Simulation summary

Within r2SCAN+rVV10, the etch step (*CH2)Si(CH3)3 + H2O(g) → *CH3 + Si(CH3)3(OH)(g) (H2O breaking the last Si-C back bond) on hydroxylated α-cristobalite SiO$_2$(101) (4.9 OH/nm², single silanols) (1.63 nm² cell) (remark: not checked against measurements) is found to have a pre-reaction adsorption energy (negative = favorable) of -0.68 eV, an overall reaction energy (isolated reactants to isolated products) of -0.80 eV, an energy of reaction from infinitely separated reactants to surface-bound products prior to desorption of -1.46 eV and a desorption energy E$_{des}$ of the volatile product of 0.66 eV.
Within PBE0-D3(BJ)//ωB97X-D3(BJ), the gas-phase dissociative ionization e⁻ + PdF(hfac) → Pd(hfac) + F⁺ + 2 e⁻ (hfac: hexafluoroacetylacetonato) (remark: not checked against measurements) is found to have a thermochemical onset at 0 K of 20.56 eV.
antipolar orthorhombic (Pbca) HfO$_2$ doped with 12.5 cat.% Al, charge-compensated by oxygen vacancies on 3.12% of the O sites (clamped to the polar phase's (001) plane at -2% biaxial strain, in its own lowest orientation, one quasi-random Hf28Al4O62 cell) was studied in DFT (r2SCAN) (remark: not checked against measurements), where its shortest pseudocubic lattice parameter equals 4.883 angstrom, its second-longest pseudocubic lattice parameter equals 5.064 angstrom and its length of the longest pseudocubic cell edge equals 5.172 angstrom.
Within hybrid DFT (HSE06), a Si dangling bond (backed by three C) with B in place of the Si near the interface of SiO2 on the polar faces of 4H-SiC (model 3) (0.7 Å into the 4H-SiC from interface 1, the Si face, (0001), of 4H-SiC against SiO2) (remark: one site in one model; not checked against measurements) is found to have a passivation reaction energy (negative if exothermic) exchanging atoms with α-rhombohedral B and Si (Fermi level at mid-gap of 4H-SiC) of -0.41 eV.
Within DFT (r2SCAN), a Zn atom (bonded to 4 O at 1.93 to 1.98 Å) in amorphous phase of In-Ga-Zn-O with 1:1:4 cation stoichiometry (defect-free, quenched sample 5) (remark: such values missed their lab check; a learned potential made the glass) is found to have a ⁶⁷Zn quadrupolar coupling constant C_Q of -17.0 MHz and an EFG asymmetry parameter η of 0.53.
Within PBEsol on rescaled r2SCAN geometries, a free-standing [100] nanowire (d = 0.76 nm) of Al1 Cu3 (Pmmn) (with the a axis shorter than b, 16 atoms per repeat, as Al4Cu12) (remark: not checked against measurements) is found to have a formation energy per atom relative to the parent bulk crystal at 0 K of 0.726 eV atom⁻¹ and an excess energy per unit nominal surface area at 0 K of 1.86 J/m².
Within hybrid DFT (HSE06), N replacing O in cubic Sc$_2$O$_3$ (net spin 1 μB at charge +4 and 2 μB at charge +3, in a metastable form at charge +4) (remark: may be a broken-symmetry spin state; one charge is never the lowest (negative U); an unsure charge correction; one charge would lose its carrier to a band; such values missed their lab check) is found to have a reorganisation energy λ for q = +4, starting at the q = +3 equilibrium geometry of 0.66 eV, a Huang-Rhys parameter for charge state +4, from the relaxed geometry of charge state +3 of 13, an effective phonon energy at charge +4, +4/+3 configuration coordinate of 38 meV, a reorganisation energy λ for q = +3, starting at the q = +4 equilibrium geometry of 1.41 eV, a Huang-Rhys parameter for charge state +3, from the relaxed geometry of charge state +4 of 26 and an effective phonon energy at charge +3, +4/+3 configuration coordinate of 49 meV.
Within r2SCAN+rVV10//rev-vdW-DF2, the reaction Hf(N(CH3)2)3Cp(NH)* → Hf(HN(CH3)2)(N(CH3)2)2CpN* on Hf/N-terminated HfN(100) (remark: the same calculation in rev-vdW-DF2 missed its lab check) is found to have an activation energy (E$_a$) relative to the adsorbed reactant state of 3.04 eV.
The N–vacancy complex in Ag (Fm$\bar{3}$m) (vacancies in equilibrium, under 1 bar of N2, if no compound forms) was studied in DFT (r2SCAN) (remark: not checked against measurements; a site further from the vacancy may bind it more), where its log10 of the equilibrium concentration of dissolved N in atoms per host atom at 100 °C equals -55.6, its log10 of the equilibrium concentration of dissolved N in atoms per host atom at 400 °C equals -32.2 and its log10 of the equilibrium concentration of dissolved N in atoms per host atom at 800 °C equals -21.3.
the intermediate in the aqueous cleavage of the Si-O bond of Si(OH)3-OTi(OH)3 (a cluster model of a silicate of Ti) by HF (3 further explicit waters, etchant at 1 mol/L, associative path; at this point: adduct) was studied in ωB97M-V/SMD//B3LYP-D4, where its Si(central)–O(leaving) Wiberg index equals 0.54, its IAO charge on the central Si atom equals 1.90 e, its partial charge on the leaving oxygen from intrinsic atomic orbital analysis equals -0.79 e and its Wiberg bond order (WBO) of the new silicon–fluorine bond equals 0.48.
Within r2SCAN molecular dynamics, one impact of a neutral 50 eV Ar atom on dimerized Si$_{0.5}$Ge$_{0.5}$(100) (2×1) with one Cl adsorbed on every dimer atom (incident along the normal, aimed at a point 0.1 Å from the highest Si atom, on a line that passes 0.64 Å from Cl 1.9 Å above the top and 0.10 Å from Si at the top, slab at 0 K, depths below the host's highest atom, negative above it) (remark: one trajectory, not a mean) is found to have an instantaneous slab kinetic energy (t = 0.8 fs) of 0.00 eV, an instantaneous slab kinetic energy (t = 5 fs) of 0.00 eV, an instantaneous slab kinetic energy (t = 9.2 fs) of 0.01 eV, an instantaneous slab kinetic energy (t = 13.5 fs) of 0.29 eV, an instantaneous slab kinetic energy (t = 18.5 fs) of 6.19 eV and an instantaneous slab kinetic energy (t = 26 fs) of 28.96 eV.
Within r2SCAN+rVV10, t-HfO$_2$ (P42/nmc) doped with N and H at 3.12% and 3.12% of the anion positions, respectively (stress-free, Hf32O60N2H2 cell) (remark: not checked against measurements) is found to have a shortest pseudocubic lattice parameter of 5.046 angstrom, a second-longest pseudocubic lattice parameter of 5.047 angstrom and a length of the longest pseudocubic cell edge of 5.167 angstrom.